Simulation summary

Crystal & Space group & Theory & Formation energy per atom [eV per atom] & experiment \\
\hline
SrBi2O4 & R-3m & HSE06+D3 & -1.7 & - \\
Al$_2$BiSb$_2$ & Pmn2$_1$ & DFT-r2SCAN & -0.2 & - \\
AgZnPSe4 & I-4 & r2SCAN+rVV10 & -0.3 & - \\
Cu$_2$MnSnO$_4$ & P2/m & r2SCAN+U & -1.4 & - \\
Bi$_2$MgO$_6$ (magnesium bismuthate) & Pbcn & DFT-r2SCAN & -1.4 & - \\
rock-salt calcium telluride & Fm$\bar{3}$m & r2SCANh & -2.0 & formation enthalpy = -263.6 kJ/mol (B1, 298.15 K) \\
CuAl$_5$S$_8$ & F$\bar{4}$3m & DFT-r2SCAN & -1.2 & - \\
CsRbSn$_2$O$_3$ & R$\bar{3}$m & r2SCAN+rVV10 & -1.6 & - \\
Cu3Mn3O8 & P43212 & r2SCAN+U & -1.5 & - \\
Cu4MgZnGe2O8 & P2/m & DFT-PBEsol & -1.3 & - \\
Cu$_3$ScSe$_3$ & R$\bar{3}$ & r2SCAN+rVV10 & -0.8 & - \\
RbB$_4$N$_4$ & P$\bar{3}$m1 & r2SCAN+rVV10 & -1.2 & - \\
InSb2Se4Cl & C2/m & r2SCAN+rVV10 & -0.5 & - \\
Mn$_4$Co$_3$Ni & Im$\bar{3}$m & DFT-r2SCAN & -0.2 & - \\
SrLaNiO$_4$ & I4mm & DFT-r2SCAN & -2.7 & - \\
LiB (lithium monoboride) & Pmma & DFT-PBEsol & 0.1 & - \\